{"compound": "thermal ALD of CuAl on Al/Cu-terminated η2-CuAl(001) (axes b < c < a) from [CuCl]3, then Al(CH3)2Cl, then H2", "system": "doses: 10 Pa for 2 s then 100 Pa for 10 s then 100 Pa for 10 s, with 5 s purges", "method": "a mean-field microkinetic model on r2SCAN+rVV10//rev-vdW-DF2 (worse than guessing on published processes)", "remark": "this model missed its lab check; growth may be false or begin too cold, as the functionals may put it too far downhill; growth from the precursor alone may be false; saturation is unsure, as dense layers rebuild the surface; unlimited, CVD-like growth from an endless supply of gas; the amount may depend on the film's assumed reach; the co-reactant alone keeps depositing its own metal", "net Al growth per cycle (400 °C) [atoms/nm²]": 70, "net Cu growth per cycle (400 °C) [atoms/nm²]": 58}
{"compound": "thermal ALD of Ni2Al3 on Al-terminated Ni2Al3(10-11) using Ni(acac)2 followed by Al(CH3)3", "system": "doses: 10 Pa for 2 s then 100 Pa for 10 s, with 5 s purges, acac: acetylacetonate", "method": "a mean-field microkinetic model on r2SCAN+rVV10//rev-vdW-DF2 (worse than guessing on published processes)", "remark": "this model missed its lab check; the precursor already loosens a ligand as it lands; the model has no sink for the precursor's carbon, so any that stays limits growth; no growth of Ni2Al3, with solid C favoured; that may be false, as this functional puts deposition too far uphill; not yet steady", "net Al growth per cycle (200 °C) [atoms/nm²]": 0.0071, "net Ni growth per cycle (200 °C) [atoms/nm²]": 0.00}